{"formula": "bare Cu2O(111)", "case": "surface Cu atom (bonded to O; 2.9 Å below the adsorbate-free surface's top heavy atom; one of 3 alike) beside reacted AlMe2(OiPr) (split into C4H10AlO (on Cu and O) and CH3 (on O)), coverage 0.81 per nm²", "xc": "r²SCAN+rVV10", "remark": "another termination may be more stable; the surface is metastable, as it has a lower form; includes a rearrangement of the slab; other products may be lower", "bond length Cu-O [Å]": 1.88}